We ran DFT-PBE on ScCr$_{8}$CoSi$_{2}$ in I4$_{1}$/amd, no. 141 and found that its magnetic moment is 0.00 μB/atom.

We ran DFT-r2SCAN on UCuBi$_{2}$ in P4/nmm, no. 129 (remark: not the ground state) and found that its magnetic moment is 0.67 μB/atom.

When Fe$_{2}$Co$_{2}$Cu$_{5}$Au$_{3}$ in Cm, no. 8 is calculated with DFT-HSE06, the magnetic moment is 0.88 μB/atom.

When SnB$_{2}$VO$_{6}$ in R$\bar{3}$, no. 148 is calculated with LDA+U, the magnetic moment is 0.10 μB/atom.

When SrMnBi$_{2}$ in I$\bar{4}$m2, no. 119 is calculated with DFT-PBEsol, the magnetic moment is 0.00 μB/atom.

When Rh$_{3}$Co$_{4}$Ni in Pm, no. 6 ([100], [010] shear strain component = +6.75%) is calculated with DFT-PBEsol, the magnetic moment is 1.06 μB/atom.

When Mn$_{3}$Pd in P$\bar{4}$m2, no. 115 is calculated with BEEF-vdW, the magnetic moment is 0.00 μB/atom.

We ran DFT (LDA) on ErSeBr in Pmmn, no. 59 (remark: not the ground state) and found that its magnetic moment is 0.99 μB/atom.

When TiCo$_{5}$Pt$_{4}$ in P4/mmm, no. 123 (lattice parameters set to TiCo$_{5}$Al$_{4}$ values) is calculated with DFT-PBEsol, the magnetic moment is 0.76 μB/atom.

We ran DFT-PBEsol on FeNi$_{2}$Pd$_{2}$Cu$_{3}$ in P4mm, no. 99 and found that its magnetic moment is 0.51 μB/atom.

We ran DFT-PBEsol on rutile vanadium(IV) oxide in P4$_{2}$/mnm, no. 136 (+2.4% uniaxial strain parallel to [110]) and found that its magnetic moment is 0.32 μB/atom.

We ran r2SCAN+rVV10 on Fe$_{3}$GeO$_{4}$ in I$\bar{4}$2m, no. 121 (lattice parameters set to Cu$_{3}$GeO$_{4}$ values) and found that its magnetic moment is 1.30 μB/atom.

When UO$_{2}$Br in Cmcm, no. 63 (+2.4% axial strain along [100] at fixed cross-section) is calculated with rVV10, the magnetic moment is 0.25 μB/atom.

When TaCo in P4/nmm is calculated with r2SCAN+rVV10, the magnetic moment is 0.62 μB/atom.

When Co$_{4}$Ga in I4/m, no. 87 ((001) plane strained biaxially by -3.6%) is calculated with TM, the magnetic moment is 1.13 μB/atom.

When FeIr$_{3}$ in P6$_{3}$/mmc, no. 194 (lattice parameters set to WIr$_{3}$ values) is calculated with DFT-HSE06, the magnetic moment is 0.98 μB/atom.